DFT results

According to PBE+D3(BJ), trigonal Hg2AsBr in P3m1 has a density of states within about 0.2 eV of the Fermi energy of 0.297 states/eV per atom and an avg. Fermi velocity v$_F$ of 6.510 10⁵ m/s.
According to GGA-PBEsol, intermetallic HfAl in Imma, no. 74 has a density of states within about 0.4 eV of the Fermi energy of 0.528 states/eV per atom and an energy relative to the ordered P-6m2 structure of -154.1 meV/atom.
According to GGA-PBEsol, YAu2Cd in Fm-3m has a density of states within about 0.2 eV of the Fermi energy of 0.514 states/eV per atom and an avg. Fermi velocity v$_F$ of 7.413 10⁵ m/s.
At the r²SCAN level, the copper iron antimonide Cu$_3$FeSb$_2$ in P4mm, no. 99 shows a density of states within about 0.2 eV of the Fermi energy of 0.413 states/eV per atom, a spin polarization near the Fermi level of -30.11 % and a largest single-site spin moment (m$_{max}$) of 2.940 μB.
According to GGA-PBE, HfZrO4 in C2/m (+1% biaxial strain in the (010) plane) has a conduction-band effective mass of 0.90 m_0.
At the GGA-PBE level, 24R-silicon carbide shows a calculated bandgap energy of 1.73 eV. In experiments on it, the band gap is 2.73 eV (24R, indirect, exciton energy gap, free-exciton binding energy not added, low temperature, optical absorption and luminescence).
At the PBE+U level, the strontium iron chromium oxide Sr$_5$Fe$_2$CrO$_{10}$ in Fmm2, no. 42 shows a magnetization M of 0.11 μB/atom.
At the AM05+SOC level, B2 NiMn in Pm-3m, no. 221 shows a magnetization M of 2.15 μB/atom.
At the LDA level, intermetallic Cu$_5$Pt$_3$Ni$_2$ in P2/m, no. 10 shows a density ρ of 14.04 g/cc, a mean nearest-neighbor separation of 2.487 Å, a lattice parameter a of 6.267 Å, a lattice constant b of 2.673 Å, a c of 7.380 Å and an angle β between the conventional lattice vectors a and c of 102.5 °.
According to r²SCAN, the calcium nickel phosphide Ca$_2$Ni$_6$P$_5$ in I4/mmm, no. 139 has a density of states within about 0.4 eV of the Fermi energy of 0.525 states/eV per atom.
At the GGA-PBE level, the calcium gallium vanadium oxide Ca$_2$GaVO$_6$ in P2$_1$/c, no. 14 shows an average volume per atom of 11.2 Å3/atom.
According to LDA, the mercury zinc telluride Hg$_2$ZnTe$_3$ in C2, no. 5 has a calculated lowest direct bandgap of 0.674 eV.